RPBE run on substitutional Al on the Ru site at the Σ3 (111)[1-10] symmetric tilt grain boundary of CsCl-type RuAl, boundary-plane supercell of 0.62 nm² containing one antisite atom (remark: not checked against measurements) finished: impurity segregation energy at the most favourable site with respect to a substitutional lattice site in bulk RuAl (negative = exothermic) = -0.57 eV